First-principles data

amorphous InGaZnO4 of low density (4.75 g/cm³), In atom (with a share of the trapped electrons; neighbours O at 2.09, 2.18, 2.26 and 2.38 Å; nearest metal In at 2.84 Å; 1.64 Å from the defect) at an O vacancy holding one H (charge -1; as H on metal; the missing O was bonded to 3 In; nearest metals In at 1.6 Å, In at 1.9 Å, In at 2.1 Å, Zn at 3.0 Å and Zn at 3.3 Å) by r²SCAN ΔSCF (remark: not checked against measurements; a learned potential made the glass; it may ionize in a larger cell; metals trap two of the electrons, and in HSE06 such forms are almost never as stable as charge +1; without the cell's charged background, about 0.2 eV higher per unit of positive charge) → In 3d chemical shift in binding energy, referenced to the average of all In sites in the defect-free film -0.97 eV